Simulation summary

crystal; case; theory; remark; C-Si distance in the transition state (breaking bond) [Å]; magnitude of the transition state's imaginary frequency (rigid slab) [cm-1]; net Bader charge on the adsorbate in the transition state [e]; zero-point correction to the forward barrier [eV]
reaction SiH3CH3* → CH3* + SiH3* on Ru/Si-terminated CsCl-type RuSi(110) precovered with 13.4 O per nm²; surface cell area 0.97 nm²; rev-vdW-DF2; "the layer has a lower arrangement that the search missed; the surface itself rearranges; counts from the reactant's rearranged layer; the top may be too high, as its layer is in a higher form than the reactant's; may include a further rebuilding of the surface"; 2.40; 283; -0.06; 0.01
reaction cyclo[C(CH2CH3)(Si)CHCHCHCH]* → (EtCp)* + Si* on Co/Si-terminated CoSi2(110); -; rev-vdW-DF2; -; 2.60; 115; -0.33; -0.06